Simulation summary

| Compound | Symmetry | Case | Method | Remark | Work function Φ [eV] |
|---|---|---|---|---|---|
| calcium manganese germanide (CaMn$_4$Ge$_6$) | I$\bar{4}$2m, no. 121 | (001) face, 4.4 Å slab | r²SCAN | doubtful | 4.20 |
| Pt$_3$TaTeSe$_7$ | Pm, no. 6 | 2D form, layer count 1 | rVV10 | doubtful | 4.82 |
| W-Ag compound W$_5$Ag$_3$ | Immm, no. 71 | (010) face, 11.3 Å slab | r²SCAN | - | 4.96 |
| W-Mo compound W$_4$Mo$_3$ | C2/m, no. 12 | (001) face, 5.2 Å slab | HSE06 | - | 3.97 |
| Ag-Zn compound Ag$_4$Zn$_5$ | I4/mmm, no. 139 | (100) face, 4.1 Å slab | r²SCAN+SOC | - | 4.01 |
| MgHfN2 | R-3m | (10-10) surface, 4.6 Å film | GAM | doubtful | 3.51 |
| pyrite-type palladium pernitride | - | (001) face, 4.8 Å slab | vdW-DF-C09 | - | 4.19 |
| magnesium palladium fluoride (MgPdF$_4$) | Cmmm, no. 65 | (010) face, 13.3 Å slab | HISS | - | 5.85 |